Calculated properties

Within r²SCAN+U, La2YCrO6 (P2_1/c, monoclinic) is found to have a ΔEf of -3.48 eV per atom.
Within r²SCAN+U, Rb3Cr2Cl9 (R3m, rhombohedral) is found to have a cell volume per atom of 27.0 Å³ per atom.